Computed values

r²SCAN+rVV10 gives Cl$_3$FrTl (#225) a V$_{zz}$(Fr) of 0.00 ×10²¹ V/m², a V$_{zz}$(Cl) of 13.7 ×10²¹ V/m², a chlorine electric field gradient (EFG) asymmetry parameter of 0.00, a Cl NQCC (absolute value) of 27.1 MHz and a highest Cl NQR frequency of 13.6 MHz. r²SCAN+U predicts that BiCrO$_3$ (bismuth chromite) (#161) has a V$_{zz}$(Bi) of -19.1 ×10²¹ V/m², a bismuth electric field gradient (EFG) asymmetry parameter of 0.00, a Bi NQCC (absolute value) of 195 MHz, a highest Bi NQR frequency of 32.4 MHz, a V$_{zz}$(Cr) of 0.47 ×10²¹ V/m² and a chromium electric field gradient (EFG) asymmetry parameter of 0.00. r2SCAN predicts that Al$_3$Co (#194) has a V$_{zz}$(Co) of 3.11 ×10²¹ V/m², a cobalt electric field gradient (EFG) asymmetry parameter of 0.00, a Co NQCC (absolute value) of 31.6 MHz and a highest Co NQR frequency of 6.78 MHz. r²SCAN+rVV10 gives Au$_5$Ba$_2$Bi$_3$ (#72) a V$_{zz}$(Ba) of 1.32 ×10²¹ V/m², a barium electric field gradient (EFG) asymmetry parameter of 0.37, a Ba NQCC (absolute value) of 7.53 MHz and a highest Ba NQR frequency of 3.85 MHz. r2SCAN predicts that Tb3CuSnSe7 (P6_3) has a V$_{zz}$(Cu) of 8.15 ×10²¹ V/m², a copper electric field gradient (EFG) asymmetry parameter of 0.00, a Cu NQCC (absolute value) of 43.4 MHz, a highest Cu NQR frequency of 21.7 MHz, a V$_{zz}$(Sn) of -2.01 ×10²¹ V/m² and a tin electric field gradient (EFG) asymmetry parameter of 0.00. r2SCAN predicts that AgBaCu (#187) has a V$_{zz}$(Ba) of -3.65 ×10²¹ V/m², a barium electric field gradient (EFG) asymmetry parameter of 0.00, a Ba NQCC (absolute value) of 20.8 MHz, a highest Ba NQR frequency of 10.4 MHz, a V$_{zz}$(Cu) of 4.64 ×10²¹ V/m² and a copper electric field gradient (EFG) asymmetry parameter of 0.00. r2SCAN gives CoAuSe2 (P21/m) a V$_{zz}$(Co) of 4.22 ×10²¹ V/m², a cobalt electric field gradient (EFG) asymmetry parameter of 0.01, a Co NQCC (absolute value) of 42.9 MHz and a highest Co NQR frequency of 9.18 MHz. r2SCAN gives AgAuBa$_6$Rh (#163) a V$_{zz}$(Ag) of -0.14 ×10²¹ V/m² and a silver electric field gradient (EFG) asymmetry parameter of 0.00. r²SCAN+rVV10 predicts that AlGaSe$_2$Te$_2$Zn (#1) has a V$_{zz}$(Zn) of 0.50 ×10²¹ V/m², a zinc electric field gradient (EFG) asymmetry parameter of 0.29, a Zn NQCC (absolute value) of 1.49 MHz, a highest Zn NQR frequency of 0.438 MHz, a V$_{zz}$(Ga) of -0.45 ×10²¹ V/m² and a gallium electric field gradient (EFG) asymmetry parameter of 0.16. r2SCAN gives MnPt$_2$ (#63) a V$_{zz}$(Mn) of -1.80 ×10²¹ V/m², a manganese electric field gradient (EFG) asymmetry parameter of 0.77, a Mn NQCC (absolute value) of 14.3 MHz and a highest Mn NQR frequency of 3.95 MHz. r²SCAN+U predicts that Ac$_3$Co$_2$LiO$_9$ (#164) has a V$_{zz}$(Li) of -0.047 ×10²¹ V/m², a lithium electric field gradient (EFG) asymmetry parameter of 0.00, a Li NQCC (absolute value) of 0.045 MHz, a highest Li NQR frequency of 0.023 MHz, a V$_{zz}$(Co) of 12.9 ×10²¹ V/m² and a cobalt electric field gradient (EFG) asymmetry parameter of 0.05. r2SCAN gives TaV3Ga2C2 (P3m1) a V$_{zz}$(Ta) of 15.1 ×10²¹ V/m², a tantalum electric field gradient (EFG) asymmetry parameter of 0.00, a Ta NQCC (absolute value) of 1159 MHz and a highest Ta NQR frequency of 248 MHz. r2SCAN predicts that CoS$_3$TlV (#11) has a V$_{zz}$(Tl) of 14.1 ×10²¹ V/m², a thallium electric field gradient (EFG) asymmetry parameter of 0.61, a V$_{zz}$(Co) of -4.40 ×10²¹ V/m², a cobalt electric field gradient (EFG) asymmetry parameter of 0.31, a Co NQCC (absolute value) of 44.7 MHz and a highest Co NQR frequency of 9.49 MHz. r²SCAN+rVV10 gives CdI2-type magnesium diiodide (#164) a V$_{zz}$(Mg) of 0.00 ×10²¹ V/m², a V$_{zz}$(I) of -4.35 ×10²¹ V/m², an iodine electric field gradient (EFG) asymmetry parameter of 0.00, an I NQCC (absolute value) of 72.3 MHz and a highest I NQR frequency of 21.7 MHz. r²SCAN+rVV10 predicts that ZrH2I6 (C2/c) has a V$_{zz}$(Zr) of -1.94 ×10²¹ V/m², a zirconium electric field gradient (EFG) asymmetry parameter of 0.37, a Zr NQCC (absolute value) of 8.26 MHz, a highest Zr NQR frequency of 2.41 MHz, a V$_{zz}$(H) of 1.30 ×10²¹ V/m² and a hydrogen electric field gradient (EFG) asymmetry parameter of 0.03. r2SCAN gives TaCrGaC (P63mc) a V$_{zz}$(C) of 0.41 ×10²¹ V/m² and a carbon electric field gradient (EFG) asymmetry parameter of 0.00. r2SCAN gives BaYZn$_4$ (#191) a V$_{zz}$(Ba) of -13.2 ×10²¹ V/m², a barium electric field gradient (EFG) asymmetry parameter of 0.00, a Ba NQCC (absolute value) of 75.2 MHz, a highest Ba NQR frequency of 37.6 MHz, a V$_{zz}$(Y) of 4.01 ×10²¹ V/m² and an yttrium electric field gradient (EFG) asymmetry parameter of 0.00. r²SCAN+rVV10 gives DyS$_2$Tl (#166) a V$_{zz}$(Tl) of -7.65 ×10²¹ V/m², a thallium electric field gradient (EFG) asymmetry parameter of 0.00, a V$_{zz}$(S) of 1.13 ×10²¹ V/m², a sulfur electric field gradient (EFG) asymmetry parameter of 0.00, a S NQCC (absolute value) of 1.89 MHz and a highest S NQR frequency of 0.947 MHz. r2SCAN predicts that Au$_3$Ir$_2$Ti$_3$ (#189) has a V$_{zz}$(Ti) of 5.28 ×10²¹ V/m², a titanium electric field gradient (EFG) asymmetry parameter of 0.48, a Ti NQCC (absolute value) of 31.5 MHz and a highest Ti NQR frequency of 6.60 MHz. r2SCAN predicts that NSr$_4$Tl$_2$ (#141) has a V$_{zz}$(Tl) of -15.2 ×10²¹ V/m², a thallium electric field gradient (EFG) asymmetry parameter of 0.18, a V$_{zz}$(N) of -0.64 ×10²¹ V/m², a nitrogen electric field gradient (EFG) asymmetry parameter of 0.00, a N NQCC (absolute value) of 0.318 MHz and a highest N NQR frequency of 0.239 MHz. r²SCAN+U gives GdO$_4$Pu (#141) a V$_{zz}$(Gd) of 3.96 ×10²¹ V/m², a gadolinium electric field gradient (EFG) asymmetry parameter of 0.00, a Gd NQCC (absolute value) of 122 MHz, a highest Gd NQR frequency of 60.8 MHz, a V$_{zz}$(O) of 3.17 ×10²¹ V/m² and an oxygen electric field gradient (EFG) asymmetry parameter of 0.96. r2SCAN predicts that GaNi$_3$Sc$_2$ (#194) has a V$_{zz}$(Sc) of -0.09 ×10²¹ V/m², a scandium electric field gradient (EFG) asymmetry parameter of 0.00, a Sc NQCC (absolute value) of 0.477 MHz, a highest Sc NQR frequency of 0.102 MHz, a V$_{zz}$(Ni) of -2.11 ×10²¹ V/m² and a nickel electric field gradient (EFG) asymmetry parameter of 0.48. r2SCAN predicts that Ba2ZnGe2 (C2/m) has a V$_{zz}$(Zn) of 8.30 ×10²¹ V/m², a zinc electric field gradient (EFG) asymmetry parameter of 0.11, a Zn NQCC (absolute value) of 24.5 MHz and a highest Zn NQR frequency of 7.33 MHz. r2SCAN predicts that Ca$_4$MgSn$_3$ (#140) has a V$_{zz}$(Ca) of 0.86 ×10²¹ V/m², a calcium electric field gradient (EFG) asymmetry parameter of 0.85, a Ca NQCC (absolute value) of 0.853 MHz, a highest Ca NQR frequency of 0.169 MHz, a V$_{zz}$(Mg) of -0.27 ×10²¹ V/m² and a magnesium electric field gradient (EFG) asymmetry parameter of 0.00.